Simulation summary

Crystal, Case, Method, Remark, "Mean O 1s binding energy shift in the initial-state approximation, relative to the same atoms without the defect [eV]"
amorphous In-Ga-Zn oxide (In:Ga:Zn = 1:3:2), "14 O atoms (those within 4 Å of the defect) at an O vacancy (charge +2; the missing O was bonded to 2 Ga and 1 Zn; nearest metals Ga at 1.9 Å, Zn at 2.6 Å, Ga at 2.6 Å, Ga at 3.3 Å and Zn at 3.4 Å)", r2SCAN meta-GGA, "not checked against measurements; a learned potential made the glass; without the cell's charged background, about 0.2 eV higher per unit of positive charge", -0.13
a-GaZnO (Ga:Zn = 1:1), "12 O atoms (those within 4 Å of the defect) at an O vacancy (charge +2; the missing O was bonded to 2 Ga and 1 Zn; nearest metals Zn at 1.8 Å, Ga at 2.0 Å, Ga at 2.4 Å, Ga at 3.0 Å and Zn at 3.2 Å)", r2SCAN meta-GGA, "not checked against measurements; a learned potential made the glass; without the cell's charged background, about 0.2 eV higher per unit of positive charge", 0.27
a-InGaZnO (In:Ga:Zn = 1:1:4), "19 O atoms (those within 4 Å of the defect) at an O vacancy with one H 4.2 Å away (charge -1; as H on metal; the missing O was bonded to 1 In and 3 Zn; the metals nearest to the vacant site are Ga at 1.5 Å, In at 1.8 Å, Zn at 2.5 Å, Zn at 2.6 Å and Zn at 3.3 Å)", r2SCAN meta-GGA, "not checked against measurements; a learned potential made the glass; metals trap two of the electrons, and in HSE06 such forms are almost never as stable as charge +1; without the cell's charged background, about 0.2 eV higher per unit of positive charge", -0.12
non-crystalline Ga2O3, "12 O atoms (those within 4 Å of the defect) at an O vacancy (charge +2; the missing O was bonded to 3 Ga; nearest metals Ga at 1.6 Å, Ga at 2.5 Å, Ga at 2.7 Å, Ga at 3.2 Å and Ga at 3.3 Å)", r2SCAN meta-GGA, "not checked against measurements; a learned potential made the glass; without the cell's charged background, about 0.2 eV higher per unit of positive charge", 0.32
a-InZnO (In:Zn = 1:5), "11 O atoms (those within 4 Å of the defect) at interstitial H (charge -1; as H on metal; nearest metals Zn at 1.6 Å, Zn at 1.8 Å, Zn at 2.2 Å, Zn at 3.3 Å and Zn at 3.3 Å)", r2SCAN meta-GGA, "not checked against measurements; a learned potential made the glass; usually not the lowest form at this charge; includes a lasting rearrangement of the glass; without the cell's charged background, about 0.2 eV higher per unit of positive charge", -0.09
a-InGaO (In:Ga = 2:1), "13 O atoms (those within 4 Å of the defect) at interstitial H (charge -1; as H on metal; nearest metals In at 1.7 Å, Ga at 2.6 Å, In at 2.8 Å, In at 3.0 Å and In at 3.4 Å)", r2SCAN meta-GGA, "not checked against measurements; a learned potential made the glass; usually not the lowest form at this charge; includes a lasting rearrangement of the glass; without the cell's charged background, about 0.2 eV higher per unit of positive charge", -0.03
a-InGaZnO (In:Ga:Zn = 2:1:2), "13 O atoms (those within 4 Å of the defect) at an O vacancy (charge 0; the missing O was bonded to 2 In and 1 Ga; nearest metals In at 1.5 Å, In at 2.0 Å, Ga at 2.1 Å, Ga at 3.2 Å and Zn at 3.4 Å)", r2SCAN meta-GGA, not checked against measurements; a learned potential made the glass, -0.03
a-InGaZnO (In:Ga:Zn = 2:1:3), "11 O atoms (those within 4 Å of the defect) at an O vacancy (charge +2; the missing O was bonded to 2 In and 2 Zn; nearest metals In at 2.3 Å, In at 2.6 Å, Zn at 2.7 Å, Zn at 3.0 Å and Zn at 3.1 Å)", r2SCAN meta-GGA, "not checked against measurements; a learned potential made the glass; without the cell's charged background, about 0.2 eV higher per unit of positive charge", 0.24
amorphous In-Ga-Zn oxide (In:Ga:Zn = 1:4:1), "14 O atoms (those within 4 Å of the defect) at an O vacancy (charge 0; the missing O was bonded to 1 In and 2 Ga; nearest metals Ga at 1.8 Å, In at 1.8 Å, Ga at 2.6 Å, Ga at 3.3 Å and Ga at 3.3 Å)", r2SCAN meta-GGA, not checked against measurements; a learned potential made the glass, 0.03
a-InZnO (In:Zn = 2:1), "13 O atoms (those within 4 Å of the defect) at an O vacancy holding one H (charge +1; as H on metal; the missing O was bonded to 3 In; nearest metals In at 2.1 Å, In at 2.2 Å, In at 2.5 Å, Zn at 3.1 Å and Zn at 3.1 Å)", r2SCAN meta-GGA, "not checked against measurements; a learned potential made the glass; without the cell's charged background, about 0.2 eV higher per unit of positive charge", 0.19
a-GaZnO (Ga:Zn = 1:2), "15 O atoms (those within 4 Å of the defect) at an O vacancy (charge +2; the missing O was bonded to 2 Ga and 1 Zn; nearest metals Zn at 2.8 Å, Ga at 2.9 Å, Ga at 3.0 Å, Zn at 3.0 Å and Ga at 3.3 Å)", r2SCAN meta-GGA, "not checked against measurements; a learned potential made the glass; includes a lasting rearrangement of the glass; without the cell's charged background, about 0.2 eV higher per unit of positive charge", 0.24
amorphous In-Zn oxide (In:Zn = 1:2), "11 O atoms (those within 4 Å of the defect) at an O vacancy holding one H (charge +1; as H on metal; the missing O was bonded to 3 Zn; nearest metals Zn at 1.7 Å, Zn at 1.8 Å, Zn at 2.7 Å, Zn at 2.9 Å and Zn at 3.2 Å)", r2SCAN meta-GGA, "not checked against measurements; a learned potential made the glass; without the cell's charged background, about 0.2 eV higher per unit of positive charge", -0.07